First-principles data

HSE06 hybrid DFT gives the N_O–Al_Si complex in low quartz (SiO₂) (charge 0, spin 1, about C1 symmetry, nucleus: N with 1 Si at 1.77 Å and 1 Al at 1.93 Å, part of the defect and with the most spin) a p-projected spin magnetization within the atom's PAW sphere of 1.160 electrons.

HSE06 hybrid DFT predicts that the point defect Y_Hf in monoclinic HfO₂ (P2₁/c) (charge 0, spin 1/2, about C1 symmetry, nucleus: O with 2 Hf at 1.99 to 2.10 Å and 1 Y at 2.16 Å, 2.9 Å from the atom with the most spin) (remark: a lower, rearranged state exists) has a p-projected spin magnetization within the atom's PAW sphere of 0.023 electrons.